{"compound": "Pnma NiSi(011) on P21/c Ba3P14(010)", "method": "r²SCAN+rVV10", "shortest distance across the interface [Å]": 2.22, "interface dipole potential [eV]": 0.760}